DFT results

gas-phase dissociation SbCl2(NHtBu) → SbCl(NHtBu) + Cl
functional: B2GP-PLYP-D3(BJ)//ωB97X-D3(BJ)
remark: not checked against measurements
bond dissociation energy at 0 K: 3.47 eV

reaction SiH3Cl* → SiH3* + Cl* on Si-terminated MnP-type RhSi(011) (axes b < a < c) precovered with 4.4 PF3 per nm², in-plane cell area 1.58 nm²
functional: optB88-vdW//rev-vdW-DF2
remark: the same calculation in rev-vdW-DF2 missed its lab check on clean surfaces' barriers; it binds differently on the clean surface; the clean surface's value is doubtful
ΔΔE_TS (covered − clean, each vs. gas phase): 1.53 eV

MoN in Pnma, interstitial Cr
functional: RPBE on r2SCAN geometries
remark: not checked against measurements; the perfect host can distort, which makes this less sure
dissolution energy of Cr, referenced to bulk Cr: 4.11 eV

organosilicate glass (SiCOH) in porous form (methyl:Si = 2:3, cell formula Si27C18O45H54), reaction Si-CH3 + H2S → Si-SH + CH4 of one molecule with one Si-CH3 bond, at one 1.84 Å bond picked as typical, with the attacked Si bonded to O at 1.62, O at 1.62, O at 1.64 and C at 1.84 Å, and the leaving C to H at 1.09, H at 1.09, H at 1.09 and Si at 1.84 Å at angles of 111°, 111° and 111° to the bond
functional: r2SCAN on r2SCAN+rVV10 geometries
remark: not checked against measurements; the glass is a bond-switching model
reactant complex energy with respect to the isolated molecule and the empty glass: -0.14 eV